{"compound": "amorphous 2:1:2 indium-gallium-zinc oxide", "system": "O vacancy (charge +1; the missing O was bonded to 2 In, 1 Ga and 1 Zn; nearest metals Ga at 1.8 Å, Zn at 1.9 Å, In at 2.7 Å, In at 2.8 Å and Zn at 3.3 Å)", "method": "HSE06", "remark": "not checked against measurements; a learned potential made the glass", "energy measured from the midpoint of the two neighbouring charge states' energies (never thermodynamically stable if positive) [eV]": 0.65}
{"compound": "amorphous 1:3:6 indium-gallium-zinc oxide", "system": "O atom (bonded to 4 Zn; 3.12 Å from the defect) at interstitial H (charge -1; as H on metal; nearest metals Zn at 1.6 Å, Zn at 1.7 Å, Ga at 2.3 Å, Zn at 2.9 Å and Zn at 3.0 Å)", "method": "r2SCAN", "remark": "such values missed their lab check; a learned potential made the glass; usually not the lowest form at this charge", "C_Q (e²qQ/h) of ¹⁷O [MHz]": 2.34, "asymmetry parameter of the nuclear quadrupole interaction": 0.43}
{"compound": "alpha-Al2O3", "space_group": "R-3c", "system": "Li on Al's site, in its lowest form at each charge", "method": "HSE06", "remark": "not checked against measurements", "(0/-) defect level above the top of the valence band [eV]": 1.19, "pressure derivative of the (0/-1) level position above the valence-band maximum [meV/GPa]": 1, "pressure derivative of the (0/-1) level depth below the conduction-band minimum [meV/GPa]": 50}
{"compound": "Ge-doped SnO2 (P42/mnm, 2.08% of Sn sites substituted, 5.7×10²⁰ cm⁻³)", "system": "periodic array of neutral dopants, at the undoped r2SCAN lattice, no spin-orbit coupling", "method": "TASK on r2SCAN geometries", "remark": "not checked against measurements", "electron–dopant coupling strength (RMS matrix element × cell volume, Δk = 0.57 Å⁻¹, 1.07 eV from the CB edge) [eV Å³]": 4}
{"compound": "rearranged configuration of a-SiO2 with free surface OH after HF adsorption at 4.1 molecules/nm²", "system": "removal of one surface atom as SiF4(g), 1.45 nm² cell", "method": "rev-vdW-DF2//r2SCAN+rVV10", "remark": "not checked against measurements; a rebuilt layer, which a real surface needn't reach; an upper bound; one patch of a glass that a learned potential made", "ΔE_removal at the most favorable site found, with any ligands drawn from the surface [eV]": 7.14}
{"compound": "ZnS", "space_group": "P63mc, hexagonal", "system": "(10-10) Holt-type IDB, after sliding sideways from the ideal structure", "method": "HSE06 on r2SCAN geometries", "remark": "not checked against measurements", "planar fault energy [mJ/m²]": 2316}
{"compound": "reaction cyclo[CH2CH2CH2CH2CH2]* → cyclo[CH2CH2CH2CH2CH]* + H* on Si-terminated hexagonal MoSi2(10-11)", "method": "r2SCAN+rVV10//rev-vdW-DF2", "remark": "not checked against measurements", "ΔE of reaction with adsorbates at infinite separation [eV]": -0.53}
{"compound": "amorphous TiO2 surface bearing 4.1 OH groups per nm²", "system": "reaction O-H* + Ru(acac)3 → O-Ru(acac)2* + Hacac (Ru(acac)3 = tris(acetylacetonato)ruthenium), 1.46 nm² cell", "method": "optB88-vdW//r2SCAN+rVV10", "remark": "not checked against measurements; one patch of a glass that a learned potential made", "energy of the adsorbed products relative to the separated reactants [eV]": -1.45, "reaction energy from the separated reactants to the separated products [eV]": 0.39, "ΔE_rxn (separated reactants → separated products, surface annealed) [eV]": -0.56, "E_des of the gaseous product [eV]": 1.84}
{"compound": "aqueous Si-Si bond oxidation reaction Si(OH)3-SiH3 + H2O2 (cluster model of silicon)", "system": "6 further explicit waters, etchant at 1 mol/L, an alternative to the lowest path found, multistep oxidation", "method": "PBE0-D3(BJ)/SMD//B3LYP-D4", "remark": "this method missed its lab check", "Δ‡G at 25 °C (greatest increase from the reactants or any preceding local minimum) [kJ mol⁻¹]": 87.8}
{"compound": "Hf-doped wurtzite ZnO with Hf on 4.17% of cation sites and charge-compensating vacancies on 4.17% of cation sites", "system": "stress-free, one quasi-random Zn44Hf2O48 cell", "method": "PBEsol", "remark": "not checked against measurements", "lattice constant a [Å]": 3.249, "c [Å]": 5.160}
{"compound": "gaseous Rh(acac)(C2H4)2", "system": "name: (acetylacetonato)bis(ethylene)rhodium", "method": "binary-encounter-Bethe (BEB) theory on Hartree-Fock orbitals with an ωB97M-V threshold", "remark": "not checked against measurements; Hartree-Fock's electronic state may differ from DFT's", "Maxwell-averaged electron ionisation rate coefficient ⟨σv⟩ at T_e = 2 eV [m³/s]": 1.1e-15, "Maxwell-averaged electron ionisation rate coefficient ⟨σv⟩ at T_e = 3 eV [m³/s]": 6.9e-15, "Maxwell-averaged electron ionisation rate coefficient ⟨σv⟩ at T_e = 5 eV [m³/s]": 4e-14, "Maxwell-averaged electron ionisation rate coefficient ⟨σv⟩ at T_e = 10 eV [m³/s]": 2e-13}
{"compound": "surface reaction CHCHCCC_ads → CHCHC_ads + C2_ads at the Ni/Si-terminated (111) surface of NiSi", "method": "rev-vdW-DF2", "remark": "the surface itself rearranges", "d_TS(C–C) of the breaking bond [Å]": 2.27, "ν‡ (magnitude of the imaginary frequency, fixed slab) [cm^-1]": 235, "net atomic Bader charges summed over the adsorbate in the transition state [e]": -3.30, "zero-point energy correction to the forward activation energy [eV]": -0.08}
{"compound": "one Pd atom on free-standing graphene with a divacancy whose 4 rim atoms are each terminated by one H", "method": "r2SCAN+rVV10", "remark": "not checked against measurements", "through-sheet diffusion barrier from where the atom lands [eV]": 1.10}
{"compound": "layered hexagonal (held flat) AlN with Ge on 12.5% of the cation sites and compensating vacancies on 4.17% of the cation sites", "system": "stress-free, one quasi-random Al40Ge6N48 cell", "method": "PBEsol", "remark": "not checked against measurements", "lattice constant a [Å]": 3.300, "c [Å]": 4.191}
{"compound": "amorphous InGaZnO4", "system": "Ga atom (with a share of the trapped electrons; neighbours O at 1.90, 1.91, 1.92 and 2.32 Å; nearest metal Ga at 2.71 Å; 1.67 Å from the defect) at an O vacancy (charge 0; the missing O was bonded to 1 In, 2 Ga and 1 Zn; nearest metals Ga at 1.5 Å, Ga at 1.7 Å, Zn at 2.2 Å, In at 2.4 Å and Ga at 3.5 Å)", "method": "r2SCAN ΔSCF", "remark": "not checked against measurements; a learned potential made the glass", "Ga 2p binding energy relative to the average for gallium in the defect-free film [eV]": -0.06}
{"compound": "amorphous Si3N4 film surface with NH2 and NH site densities of 4.3 and 4.3 nm⁻², respectively", "system": "(cyclopentadienyl)tris(dimethylamido)hafnium adsorbed on a full inhibitor layer of butyltrihydroxysilane (bound by Si(nBu)(OH)3 + NH2* → SiC4H11O3* + NH3; 3.4 per nm²), 1.16 nm² cell", "method": "rev-vdW-DF2//r2SCAN+rVV10", "remark": "not checked against measurements; one patch of a glass that a learned potential made; the slab has a lower form", "molecular adsorption energy (negative if bound) [eV]": -0.62}
{"compound": "the aqueous reaction H2SO4 + Al(OH)2(NHAl(OH)2(H2O))(H2O) → S(O)2(OH)(OAl(OH)2(H2O)) + Al(OH)2(NH2)(H2O)", "system": "undissociated molecules at 1 mol/L in pure water, no explicit solvent", "method": "LC-ωPBE-D3(BJ)/SMD//B3LYP-D4", "remark": "checked against only a few measurements", "Δ_rG(25 °C) [kJ mol⁻¹]": -89.8}
{"compound": "MoC", "space_group": "P-6m2, hexagonal", "system": "Cu(Mo) center", "method": "r2SCAN", "remark": "not checked against measurements", "Cu impurity formation energy, referenced to bulk Cu and bulk Mo [eV]": 4.16}
{"compound": "Hf substituting for W in free-standing monolayer 2H-WSe2", "method": "HSE06", "remark": "such sites, shapes and spins missed their lab check", "nearest-neighbour Hf–Se distance in charge state +1 [Å]": 2.62, "q_Bader(Hf), charge state +1 [e]": 1.90, "nearest-neighbour Hf–Se distance in charge state 0 [Å]": 2.61, "q_Bader(Hf), charge state 0 [e]": 1.88, "total spin moment, charge state -1 [Bohr magnetons]": 1, "nearest-neighbour Hf–Se distance in charge state -1 [Å]": 2.59}
{"compound": "HfO2:Ni (9.38 cat%) in the monoclinic P21/c phase with compensating V_O on 4.69% of sites", "system": "stress-free, one quasi-random Hf29Ni3O61 cell", "method": "r2SCAN+rVV10", "unit-cell angle β [degrees]": 99.1, "cell volume per cation [Å3]": 34.14, "net cell spin moment with initial moments aligned parallel [Bohr magnetons]": 6}
{"compound": "gas-phase reaction HfCl3(O2CH) → HfHCl3 + CO2", "method": "r2SCAN-D4//PBE0-D3(BJ)", "remark": "not checked against measurements", "298 K reaction enthalpy [kJ mol⁻¹]": 175.0}
{"compound": "gaseous BH2(NCO)", "method": "PBE0-D3(BJ)", "magnitude of the dipole moment [D]": 1.03, "HOMO energy, E_HOMO [eV]": -8.40, "calculated E_LUMO − E_HOMO [eV]": 6.45, "ZPVE [kJ mol⁻¹]": 89.3, "S°(298 K) [J/(mol K)]": 281, "harmonic ν̃ of the most intense IR band [cm^-1]": 2420}
{"compound": "PtAl2", "space_group": "Fm-3m, cubic", "system": "bound N–vacancy pair, with the vacancy on the Pt site,, N next to 4 Al", "method": "r2SCAN", "remark": "not checked against measurements; a lower, broken-up form of the interstitial isn't counted", "ZPE-uncorrected E_bind(N_i–vacancy) with attraction taken as positive [eV]": 2.73, "ZPE-corrected binding energy of interstitial nitrogen to the vacancy (positive for attraction) [eV]": 2.73}
{"compound": "WCl5 adsorbed on W(110)", "method": "rev-vdW-DF2", "remark": "some starts fell apart, so it may be short-lived", "adsorption-induced change in zero-point energy [eV]": 0.02, "adsorbate net charge from Bader charge analysis [e]": -1.53, "ΔΦ upon adsorption (1 adsorbate per 1.14 nm²) [eV]": 0.55, "highest adsorbate normal-mode frequency (harmonic approximation) [cm^-1]": 319}
{"compound": "amorphous Ta2O5 surface bearing 4.7 OH groups per nm²", "system": "reaction O-H* + MoCl5 → O-MoCl4* + HCl at a full inhibitor layer of ethanol (bound by EtOH + OH* → C2H5O* + H2O; 4.7 per nm²), less one molecule per cell,, 1.27 nm² cell, gas at 10 Pa", "method": "transition-state theory on rev-vdW-DF2//r2SCAN+rVV10", "remark": "not checked against measurements; a surface atom is drawn up, over an unknown barrier; from a constrained structure, not a true saddle; one patch of a glass that a learned potential made; the slab has a lower form; the top may be a constrained point on the way into the layer; with estimated vibrations", "log10(k/s⁻¹) from the adsorbed state at 400 °C": 6.0}
{"compound": "SnF4 (001) surface", "system": "reaction Sn* + F* + HNMe2(g) → Sn(NMe2)* + HF(g) at a top Sn atom (originally bonded to 6 F), 1.65 nm² cell", "method": "RPBE//r2SCAN+rVV10", "remark": "not checked against measurements", "ΔE of ligand uptake [eV]": 0.44}
{"compound": "production of NC4H8⁻ plus AlCl2 by dissociative attachment of a free electron to vapor-phase AlCl2(NC4H8)", "system": "ligand: pyrrolidino", "method": "PBE0-D3(BJ)//ωB97X-D3(BJ)", "remark": "not checked against measurements", "minimum energy thermochemically required for the reaction at 0 K [eV]": 3.31}
{"compound": "bcc K", "method": "PBEsol + Boltzmann transport with electron-phonon scattering", "remark": "the same calculation in r2SCAN missed its lab check on Hall coefficients for a constant mean free path", "ordinary Hall coefficient R_0 in the weak-field limit at 295 K (negative for electron-like carriers) [×10⁻¹⁰ m³/C]": -4.41, "μ_Hall (T = 295 K, e-ph scattering only) [cm²/Vs]": 74}
{"compound": "hydroxylated monoclinic HfO2(-111), with 2.3 terminal OH, 2.3 bridging OH and 2.3 H2O per nm²", "system": "etch step *Hf + *OH + HCl(g) + H2O(g) → *Hf-Cl + H2O(g) + H2O(g) (HCl turning OH into H2O, with H2O as the proton's relay), 1.31 nm² cell", "method": "r2SCAN+rVV10", "remark": "not checked against measurements; no saddle was found; the barrier from the intact adsorbed state is unknown", "activation energy from the initial state [eV]": 0.00, "highest overall barrier between any state and a later state, with the desorption step counted [eV]": 1.63}
{"compound": "unimolecular gas-phase decomposition of Al(NCO)2 to Al(NCO) + NCO", "method": "PBE0-D3(BJ)//ωB97X-D3(BJ)", "remark": "not checked against measurements", "bond dissociation energy (BDE) at 0 K [eV]": 3.32}
{"compound": "product-side complex on the gas-phase ligand-exchange pathway from MoO2F2 + Zn(C2H5)2 to MoO2(C2H5)F + Zn(C2H5)F", "system": "singlet", "method": "r2SCAN-D4//ωB97X-D3(BJ)", "remark": "not checked against measurements", "ΔH_298 with respect to the isolated reactants [kJ mol⁻¹]": -92.1}
{"compound": "the gas-phase reaction Rh(iPr-amd)(chd) + H2 → RhH(chd) + HiPr-amd", "system": "chd: 1,3-cyclohexadiene, iPr-amd: N,N'-diisopropylacetamidinato", "method": "PBE0-D3(BJ)", "transition-state imaginary wavenumber (magnitude) [cm^-1]": 1127, "d(H-H) of the breaking bond in the transition state [Å]": 1.031, "TS Rh-N bond distance (cleaving bond) [Å]": 2.310, "forming N-H bond length in the transition state [Å]": 1.364, "forming Rh-H bond length in the transition state [Å]": 1.742}